At the EAM (force field) level, AlCu in P6/mmm (+1.2% uniaxial strain along [1-100]) shows a strain-induced change in total energy of 0.620 meV per atom and a stress along the uniaxial loading direction (positive for tension) of 1.125 GPa.